Simulation summary

Within LDA, HfO₂, antipolar o-phase (Pbca), Sn on 3.12% of cation sites, 1.56% of O sites vacant and uncompensated (fully relaxed, single Hf₃₁SnO₆₃ SQS) (remark: not checked against measurements) is found to have a pseudocubic lattice parameter, shortest axis of 4.939 Å, a bpc (apc ≤ bpc ≤ cpc) of 5.013 Å and a max(apc, bpc, cpc) of 5.184 Å. Ga,F-codoped monoclinic ZrO₂ (P21/c) with Ga on 3.12% of cation sites and F on 1.56% of anion sites (fully relaxed, single Zr₃₁GaO₆₃F SQS) was studied in r²SCAN (remark: not checked against measurements), where its pseudocubic lattice parameter, shortest axis equals 5.153 Å, its bpc (apc ≤ bpc ≤ cpc) equals 5.207 Å and its max(apc, bpc, cpc) equals 5.344 Å. Within HSE06, monoclinic (P21/c) HfO2 with N on 1.56% of the anion sites and F on 1.56% of the anion sites (Hf₃₂O₆₂NF cell at its equilibrium lattice parameters) (remark: not checked against measurements) is found to have a pseudocubic lattice parameter, shortest axis of 5.134 Å, a bpc (apc ≤ bpc ≤ cpc) of 5.174 Å and a max(apc, bpc, cpc) of 5.307 Å. Within GGA-PBEsol, Be-doped tetragonal (P42/nmc) ZrO₂ with Be on 3.12% of cation sites and compensating vacancies on 1.56% of O sites (lattice-matched to the polar phase's (001) plane under -2% biaxial strain, own minimum-energy orientation, cation disorder from a single Zr₃₁BeO₆₃ SQS) (remark: not checked against measurements) is found to have a pseudocubic lattice parameter, shortest axis of 4.967 Å, a bpc (apc ≤ bpc ≤ cpc) of 5.098 Å and a max(apc, bpc, cpc) of 5.148 Å. Within GGA-PBEsol, tetragonal (P42/nmc) ZrO2 with Ce on 6.25% of the cation sites (stress-free, one quasi-random Zr30Ce2O64 cell) is found to have a pseudocubic lattice parameter, shortest axis of 5.089 Å, a bpc (apc ≤ bpc ≤ cpc) of 5.092 Å and a max(apc, bpc, cpc) of 5.191 Å. Y-doped tetragonal (P42/nmc) ZrO₂ with Y on 6.25% of cation sites and compensating vacancies on 1.56% of O sites (lattice-matched to the polar phase's (001) plane under -1% biaxial strain, own minimum-energy orientation, cation disorder from a single Zr₃₀Y₂O₆₃ SQS) was studied in LDA (remark: not checked against measurements), where its pseudocubic lattice parameter, shortest axis equals 4.981 Å, its bpc (apc ≤ bpc ≤ cpc) equals 5.057 Å and its max(apc, bpc, cpc) equals 5.168 Å. Cd-doped tetragonal (P42/nmc) ZrO₂ with Cd on 6.25% of cation sites and compensating vacancies on 3.12% of O sites (fully relaxed, single Zr₃₀Cd₂O₆₂ SQS) was studied in r²SCAN (remark: not checked against measurements), where its pseudocubic lattice parameter, shortest axis equals 5.109 Å, its bpc (apc ≤ bpc ≤ cpc) equals 5.113 Å and its max(apc, bpc, cpc) equals 5.202 Å. monoclinic Hf₀.₅Zr₀.₅O₂ (P21/c) alloyed with Gd and Ta at 6.25% and 6.25% of the metal sites, respectively (fully relaxed, single Hf₁₄Zr₁₄Gd₂Ta₂O₆₄ SQS) was studied in r²SCAN (remark: not checked against measurements), where its pseudocubic lattice parameter, shortest axis equals 5.149 Å, its bpc (apc ≤ bpc ≤ cpc) equals 5.216 Å and its max(apc, bpc, cpc) equals 5.326 Å. Within GGA-PBEsol, Gd-doped tetragonal (P42/nmc) HfO₂ with Gd on 12.5% of cation sites and compensating vacancies on 3.12% of O sites (lattice-matched to the polar phase's (001) plane under +2% biaxial strain, own minimum-energy orientation, cation disorder from a single Hf₂₈Gd₄O₆₂ SQS) (remark: not checked against measurements; the tetragonal cell is distorted, and is tetragonal only on average) is found to have a pseudocubic lattice parameter, shortest axis of 5.084 Å, a bpc (apc ≤ bpc ≤ cpc) of 5.165 Å and a max(apc, bpc, cpc) of 5.355 Å. antipolar orthorhombic HfO₂ (Pbca) with 6.25 cat.% Y, 3.12 cat.% Ce and charge-compensating oxygen vacancies (1.56% of O sites) (fully relaxed, single Hf₂₉Y₂CeO₆₃ SQS) was studied in GGA-PBEsol, where its pseudocubic lattice parameter, shortest axis equals 5.024 Å, its bpc (apc ≤ bpc ≤ cpc) equals 5.085 Å and its max(apc, bpc, cpc) equals 5.234 Å. Ba-doped m-Hf₀.₅Zr₀.₅O₂ (P21/c), 3.12 cat% Ba, with 1.56% compensating O vacancies (fully relaxed, single Zr₁₆Hf₁₅BaO₆₃ SQS) was studied in r²SCAN (remark: not checked against measurements), where its pseudocubic lattice parameter, shortest axis equals 5.135 Å, its bpc (apc ≤ bpc ≤ cpc) equals 5.233 Å and its max(apc, bpc, cpc) equals 5.317 Å. Ba-doped m-ZrO₂ (P21/c), 3.12 cat% Ba, with 1.56% compensating O vacancies (lattice-matched to the polar phase's (001) plane under +2% biaxial strain, own minimum-energy orientation, cation disorder from a single Zr₃₁BaO₆₃ SQS) was studied in GGA-PBEsol (remark: not checked against measurements), where its pseudocubic lattice parameter, shortest axis equals 5.154 Å, its bpc (apc ≤ bpc ≤ cpc) equals 5.161 Å and its max(apc, bpc, cpc) equals 5.382 Å. Within r²SCAN+rVV10, orthorhombic antipolar ZrO₂ (space group No. 61, Pbca) containing gadolinium on 6.25% and niobium on 6.25% of its cation sites (fully relaxed, single Zr₂₈Gd₂Nb₂O₆₄ SQS) (remark: not checked against measurements) is found to have a pseudocubic lattice parameter, shortest axis of 5.046 Å, a bpc (apc ≤ bpc ≤ cpc) of 5.097 Å and a max(apc, bpc, cpc) of 5.267 Å. Within GGA-PBEsol, antipolar orthorhombic Hf₀.₅Zr₀.₅O₂ (Pbca) with 3.12 cat.% La, 3.12 cat.% Y and charge-compensating oxygen vacancies (1.56% of O sites) (fully relaxed, single Hf₁₅Zr₁₅LaYO₆₃ SQS) (remark: not checked against measurements) is found to have a pseudocubic lattice parameter, shortest axis of 5.024 Å, a bpc (apc ≤ bpc ≤ cpc) of 5.092 Å and a max(apc, bpc, cpc) of 5.252 Å. Within LDA, C-doped tetragonal Hf₀.₅Zr₀.₅O₂ (P42/nmc) with 6.25% of the cation sites substituted (fully relaxed, single Hf₁₅Zr₁₅C₂O₆₄ SQS) (remark: not checked against measurements; the tetragonal cell is distorted, and is tetragonal only on average) is found to have a pseudocubic lattice parameter, shortest axis of 5.036 Å, a bpc (apc ≤ bpc ≤ cpc) of 5.039 Å and a max(apc, bpc, cpc) of 5.120 Å. Within LDA, Sc-doped tetragonal (P42/nmc) HfO₂ with Sc on 6.25% of cation sites and compensating vacancies on 1.56% of O sites (lattice-matched to the polar phase's (111) plane under -1% biaxial strain, own minimum-energy orientation, cation disorder from a single Hf₃₀Sc₂O₆₃ SQS) (remark: not checked against measurements; the tetragonal cell is distorted, and is tetragonal only on average) is found to have a pseudocubic lattice parameter, shortest axis of 5.019 Å, a bpc (apc ≤ bpc ≤ cpc) of 5.029 Å and a max(apc, bpc, cpc) of 5.079 Å. tetragonal (P42/nmc) HfO2 with Zr on 25% of the cation sites, with the dopants filling adjacent cation planes in turn, normal to the polar phase's c axis (stress-free, Hf24Zr8O64 cell) was studied in GGA-PBEsol, where its pseudocubic lattice parameter, shortest axis equals 5.050 Å, its bpc (apc ≤ bpc ≤ cpc) equals 5.051 Å and its max(apc, bpc, cpc) equals 5.171 Å. monoclinic (P21/c) ZrO2 with Al on 6.25% of the cation sites and compensating vacancies on 1.56% of the O sites (clamped to the polar phase's (001) plane at +1% biaxial strain, in its own lowest orientation, one quasi-random Zr30Al2O63 cell) was studied in r²SCAN+rVV10 (remark: not checked against measurements), where its pseudocubic lattice parameter, shortest axis equals 5.094 Å, its bpc (apc ≤ bpc ≤ cpc) equals 5.174 Å and its max(apc, bpc, cpc) equals 5.309 Å. Gd-doped m-Hf₀.₅Zr₀.₅O₂ (P21/c), 6.25 cat% Gd, with 1.56% compensating O vacancies (lattice-matched to the polar phase's (001) plane under -3% biaxial strain, own minimum-energy orientation, cation disorder from a single Hf₁₅Zr₁₅Gd₂O₆₃ SQS) was studied in LDA (remark: not checked against measurements), where its pseudocubic lattice parameter, shortest axis equals 4.865 Å, its bpc (apc ≤ bpc ≤ cpc) equals 5.056 Å and its max(apc, bpc, cpc) equals 5.390 Å. Within HSE06, Bi-doped tetragonal (P42/nmc) Hf₀.₅Zr₀.₅O₂ with Bi on 18.8% of cation sites and compensating vacancies on 4.69% of O sites (fully relaxed, single Hf₁₃Zr₁₃Bi₆O₆₁ SQS) (remark: not checked against measurements; the tetragonal cell is distorted, and is tetragonal only on average) is found to have a pseudocubic lattice parameter, shortest axis of 5.176 Å, a bpc (apc ≤ bpc ≤ cpc) of 5.180 Å and a max(apc, bpc, cpc) of 5.214 Å. Within GGA-PBEsol, Ca-doped m-ZrO₂ (P21/c), 3.12 cat% Ca, with 1.56% compensating O vacancies (lattice-matched to the polar phase's (001) plane under +3% biaxial strain, own minimum-energy orientation, cation disorder from a single Zr₃₁CaO₆₃ SQS) (remark: not checked against measurements) is found to have a pseudocubic lattice parameter, shortest axis of 5.116 Å, a bpc (apc ≤ bpc ≤ cpc) of 5.206 Å and a max(apc, bpc, cpc) of 5.417 Å. Within r²SCAN, monoclinic ZrO₂ (P21/c) alloyed with Y and Ta at 6.25% and 6.25% of the metal sites, respectively (lattice-matched to the polar phase's (001) plane under +2% biaxial strain, own minimum-energy orientation, cation disorder from a single Zr₂₈Y₂Ta₂O₆₄ SQS) (remark: not checked against measurements) is found to have a pseudocubic lattice parameter, shortest axis of 5.172 Å, a bpc (apc ≤ bpc ≤ cpc) of 5.181 Å and a max(apc, bpc, cpc) of 5.396 Å. Within LDA, Sr-doped m-ZrO₂ (P21/c), 6.25 cat% Sr, with 3.12% compensating O vacancies (lattice-matched to the polar phase's (111) plane under +2% biaxial strain, own minimum-energy orientation, cation disorder from a single Zr₃₀Sr₂O₆₂ SQS) (remark: not checked against measurements) is found to have a pseudocubic lattice parameter, shortest axis of 4.973 Å, a bpc (apc ≤ bpc ≤ cpc) of 5.112 Å and a max(apc, bpc, cpc) of 5.297 Å. Y-doped m-HfO₂ (P21/c), 6.25 cat% Y, with 1.56% compensating O vacancies (lattice-matched to the polar phase's (001) plane under -2% biaxial strain, own minimum-energy orientation, cation disorder from a single Hf₃₀Y₂O₆₃ SQS) was studied in r²SCAN (remark: not checked against measurements), where its pseudocubic lattice parameter, shortest axis equals 4.945 Å, its bpc (apc ≤ bpc ≤ cpc) equals 5.156 Å and its max(apc, bpc, cpc) equals 5.378 Å.